formula  case  theory  remark  result
beta-Ni3Sb  structure optimized with r2SCAN  r2SCAN + spin-orbit coupling + Boltzmann transport with a constant relaxation time  the same calculation in r2SCAN missed its lab check on Hall coefficients for a constant mean free path; the lattice has imaginary phonons at 295 K in one or more functionals  ordinary weak-field Hall coefficient at 295 K (negative if electron-like) 0.215 ×10⁻¹⁰ m³/C
cubic diamond (carbon)  Li in an interstitial position (Li_i), net charge -1 e  HSE06  from a small supercell, whose images affect the defect strongly  on-site force constant of Li (softest direction) 18.5 eV/Å²; on-site force constant of Li (intermediate direction) 20.6 eV/Å²; on-site force constant of Li (stiffest direction) 38.4 eV/Å²
Cl dopant at the O site of amorphous In-Zn-O with cation ratio In:Zn = 1:1  charge -1, as a chloride ion, with two electrons trapped near it, with Cl bonded to Zn at 2.34 Å, In at 2.57 Å, In at 2.87 Å  r2SCAN  a learned potential made the glass; in a larger cell the conduction band may take its electrons  highest harmonic wavenumber of the defect's atoms, with the host held 239 cm-1; Bader charge of that Cl -0.67 e
ionizing collision of an electron with a free SiS molecule yielding Si + S⁺ + 2e  -  PBE0-D3(BJ)//ωB97X-D3(BJ)  not checked against measurements  thermochemical threshold energy at 0 K 16.56 eV
Ti substitutional at the Se site of freestanding single-layer 2H-WSe2  -  HSE06  not checked against measurements  formation energy when neutral (from hcp Ti and solid Se) 2.72 eV
w-AlN:Sc with Sc at 33.3% of cation sites  (0001)-oriented film at +3% biaxial strain, single Al32Sc16N48 special quasirandom structure, monodomain  PBEsol  not checked against measurements  elastic constant C11 278 GPa; elastic constant C12 140 GPa; elastic constant C13 133 GPa; elastic constant C33 109 GPa; elastic constant C44 123 GPa
gaseous TiF3  -  ωB97M-V//PBE0-D3(BJ)  -  ground-state spin multiplicity 2
rhombohedral molybdenum(IV) sulfide  B substitutional on S (B_S), site 3a, first shell 3 × Mo at 2.40 Å on average, in the dopant's best-case growth limit, with B at -0.2 eV and S at -1 eV versus their elemental reference phases  r2SCAN+rVV10 with HSE06 band edges + a hydrogenic model with r2SCAN's band mass  not checked against measurements  formation energy with Fermi level at valence band top (charge 0) 3.32 eV
bare W(110)  HfCl4 adsorbed on a full inhibitor layer of 2,2,6,6-tetramethyl-3,5-heptanedione (enol) (bound by Hthd → C11H19O2* + ½ H2; 1.3 per nm²), 1.48 nm² cell  transition-state theory on r2SCAN+rVV10  not checked against measurements; it binds more strongly between the inhibitors; rates may be too high at low temperature; with estimated vibrations  Arrhenius activation energy of molecular desorption (250 °C) 0.44 eV; log10 of the prefactor of molecular desorption in s⁻¹ (250 °C) 16.5; log10 of the rate constant of molecular desorption in s⁻¹ (150 °C) 11.2; log10 of the rate constant of molecular desorption in s⁻¹ (250 °C) 12.2; log10 of the rate constant of molecular desorption in s⁻¹ (350 °C) 12.9
amorphous InGaZnO4 with 6.9 OH per nm²  surface O atom (bonded to 2 H and 2 Zn; donating an H bond to F, donating an H bond to O; 0.1 Å below the adsorbate-free surface's top heavy atom) beside intact adsorbed MoF6, coverage 0.86 per nm²  r2SCAN+rVV10  one small patch, and a learned potential made the glass; the surface is metastable, as it has a lower form; at best metastable, as a reacted form is lower; a bond of the surface opens  shortest bond length O-H 1.00 Å; longest bond length O-H 1.01 Å; shortest bond length O-Zn 2.09 Å; longest bond length O-Zn 2.24 Å; hydrogen-bond length from H to its acceptor (donated to O) 1.67 Å; hydrogen-bond length from H to its acceptor (donated to F) 1.62 Å
amorphous InZnO_x (In/Zn = 1/3)  In atom (bonded to 5 O; 2.66 Å from the defect) at interstitial H (charge -1; as a hydroxyl; nearest metals In at 2.3 Å, Zn at 2.4 Å, Zn at 2.6 Å, In at 2.7 Å and Zn at 2.7 Å)  HSE06 on r2SCAN geometries  such values missed their lab check, which had only other elements; a learned potential made the glass; it may ionize in a larger cell; metals trap two of the electrons, and in HSE06 such forms are almost never as stable as charge +1  quadrupole coupling C_Q of ¹¹⁵In 277 MHz
an interstitial H2 molecule in amorphous In-Ga-Zn oxide (In:Ga:Zn = 2:1:1)  mean over sites beside voids, Fermi level at the conduction band minimum, against H2 gas  r2SCAN  a learned potential made the glass; not checked against measurements  formation energy (charge 0, where H2 stays whole) 0.15 eV
clean Ru(0001) compared with amorphous Al2O3 with an OH density of 7.2 nm⁻²  initial uptake of (1,3-cyclohexadiene)(p-cymene)ruthenium with no inhibitor, precursor pressure at the surface 10 Pa  transition-state theory on rev-vdW-DF2//r2SCAN+rVV10 (no better than guessing on published processes)  this method missed its lab check on sticking probabilities; first steps on ideal surfaces, not a film's selectivity; one patch of a glass that a learned potential made; the limits are for a further step that takes 1 s or no time; the slab has a lower form; this approach missed its lab check on selectivity; uptake on Al2O3 may be too low; uptake on Ru(0001) may be too high  lower limit of log10 of the uptake rate on Ru(0001) over that on Al2O3 (150 °C) 7.5; lower limit of log10 of the uptake rate on Ru(0001) over that on Al2O3 (250 °C) 7.4; lower limit of log10 of the uptake rate on Ru(0001) over that on Al2O3 (350 °C) 7.3; upper limit of log10 of the uptake rate on Ru(0001) over that on Al2O3 (150 °C) 17.2; upper limit of log10 of the uptake rate on Ru(0001) over that on Al2O3 (250 °C) 17.7; upper limit of log10 of the uptake rate on Ru(0001) over that on Al2O3 (350 °C) 18.1
adsorbed TiCl4 on 4H-SiC(0001):H with every surface Si site bearing one H  undissociated, 1.02 molecules/nm²  r2SCAN+rVV10  not checked against measurements  adsorption energy (negative if bound) -0.30 eV
reaction H2O + GeF2(SiH3)2 → GeF2(OH)(SiH3) + SiH4 in aqueous solution  pure water as a continuum only, non-dissociated solutes at 1 mol/L  ωB97M-V/C-PCM//B3LYP-D4  checked against only a few measurements  Gibbs energy of reaction at 25 °C -41.7 kJ/mol
adlayer of Cp on Si-terminated C49-TiSi2(021) (axes a < c < b)  cell cross-section 1.36 nm^2  r2SCAN+rVV10//rev-vdW-DF2  not checked against measurements  mean formation energy per adsorbate (0.7 per nm², against CH4(g) and H2(g)) 5.96 eV; mean formation energy per adsorbate (1.5 per nm², against CH4(g) and H2(g)) 5.98 eV; mean formation energy per adsorbate (2.2 per nm², against CH4(g) and H2(g)) 6.06 eV; mean formation energy per adsorbate (2.9 per nm², against CH4(g) and H2(g)) 6.10 eV; mean formation energy per adsorbate (4.4 per nm², against CH4(g) and H2(g)) 6.36 eV; mean formation energy per adsorbate (5.2 per nm², against CH4(g) and H2(g)) 6.60 eV